DFT results

At the DFT-r2SCAN level, a tetragonal tungsten(VI) oxide(100) slab [P4/ncc, No. 130] (10.5 Å thick film) shows an electron affinity of 7.1 eV. Measurements on WO3 (P21/c) find an electron affinity of 6.4 eV.
According to DFT-r2SCAN, the (11-20) surface of InGaNAs [R3m] (5.6 Å film) has an electron affinity of 4.6 eV.
According to PBE+SOC, a zinc blende cadmium oxide(110) slab (7.2 Å thick film) has an electron affinity of 4.7 eV.
At the HSE06@PBE level, a two-dimensional crystal of Sn₂SSe [Amm2, No. 38] (2-layer slab) (remark: doubtful) shows an electron affinity of 3.3 eV.